Simulation summary

YBiPuO2 (I4mm)
functional: DFT-r2SCAN
resistivity times mean free path along worst axis: 215 ×10⁻¹⁶ Ω m²
spin polarisation of current: -51 %